formula & case & functional & remark & Bader charge of Hf (ground state) [e] & Bader charge of Hf (with the core hole, counting its charge) [e] & adsorbate's gain of Bader electrons with the core hole (which overstates the charge transfer) \\
\hline
hydroxylated m-HfO2(001) at a bridging OH coverage of 7.6 nm⁻² & Hf atom (in ClHf; bonded to Cl, and to 4 O of the surface) of the adsorbed product of the step O-H* + (O)2HfCl2* → (O)3HfCl* + HCl (earlier: HfCl4 binds at O-H and loses Cl as HCl, then the grafted group loses Cl as HCl to another O-H), coverage 0.95 per nm² & r2SCAN on r2SCAN+rVV10 geometries & the product may have lower forms & 2.49 & 2.60 & 0.65 \\